Computed values

formula; symmetry; method; lowest optical-branch frequency at the BZ center (negative for an imaginary mode) [cm^-1]
HfAu4; I4/m; DFT (PBEsol); 77.87